Simulation summary

monoclinic Ga2O3, complex formed by Li incorporated on the Ga sublattice and an O-site vacancy (LiGa–VO), charge -2, on the O site with 3 Ga at 1.84 to 1.94 Å and the Ga site with 6 O at 1.94 to 2.07 Å, atom: Li with 5 O at 1.95 to 2.22 Å, part of the defect
functional: PBEsol ΔSCF on r²SCAN geometries
remark: such values missed their lab check, which had only other elements
Li 1s binding energy minus that of lithium substituting for gallium in charge state -2: 0.30 eV